Computed values

crystal & symmetry & case & theory & formation energy [eV] \\
\hline
YFe$_{6}$Ga$_{6}$ & Immm, #71 & neutral antisite Fe on the Ga sublattice (site 2 of 3), supercell size: 26 atoms, reference: pure elements & r2SCAN meta-GGA & 0.91 \\
Fr2AgSbCl6 & Fm-3m & neutral H interstitial, 30-atom cell, from the pure elements & HSE06 hybrid DFT & 2.49 \\